First-principles data

cubic Rb2GeF6 was studied in r²SCAN, where its F_vib including zero-point energy at 50 K equals 47 meV/atom, its F_vib including zero-point energy at 100 K equals 43 meV/atom, its F_vib including zero-point energy at 200 K equals 24 meV/atom, its F_vib including zero-point energy at 298 K equals -3 meV/atom, its F_vib including zero-point energy at 600 K equals -125 meV/atom and its F_vib including zero-point energy at 1000 K equals -344 meV/atom.

Electrons in Sr2CaWO6 (Fm-3m) was studied in r²SCAN+SOC, where its maximum S²σ/τ at 300 K equals 30 ×10¹⁰ W/(m K² s), its maximum S²σ/τ at 600 K equals 60 ×10¹⁰ W/(m K² s) and its maximum S²σ/τ at 900 K equals 77 ×10¹⁰ W/(m K² s).